Simulation summary

At the HSEsol level, the Cu-Ag compound CuAg [P4/nmm, tetragonal] shows a calculated band gap of 0.00 eV. At the DFT (r2SCAN) level, ordered Si0.75Sn0.25 [Pm-3m, cubic] shows a formation enthalpy of 0.84 eV atom⁻¹. According to DFT (PBEsol), the tungsten titanium silicide WTi2Si6 [C222, orthorhombic] has a cell volume per atom of 13.6 Å^3/atom. At the vdW-DF3-opt2 level, the barium technetium hydride Ba2TcH7 [Cm, monoclinic] (+2.25% shear strain between [001] and [010]) shows a total energy per atom referenced to zero strain of 0.186 meV/atom and a shear component of the stress tensor of 0.183 GPa. At the DFT (LDA) level, the strontium magnesium phosphide SrMg2P2 [P-3m1, trigonal] (+0.8% uniaxial strain along [0001]) shows a cell volume per atom of 22.4 Å^3/atom. According to TPSS, the gold tin antimonide Au6SnSb [Fm-3m, cubic] has a formation enthalpy of -0.01 eV atom⁻¹. At the hybrid DFT (HSE06) level, the lanthanum scandium tin nitride La2ScSnN [P4/mmm, tetragonal] (remark: doubtful: it includes the strain energy of another functional's geometry) shows a formation enthalpy of -1.08 eV atom⁻¹. At the MACE-MPA-0 (machine-learned potential) level, the Ta-V-Pt-Al compound TaVPt2Al2 [P-4m2, tetragonal] shows a lowest optical-branch frequency at the BZ center (negative for an imaginary mode) of 90.09 cm^-1.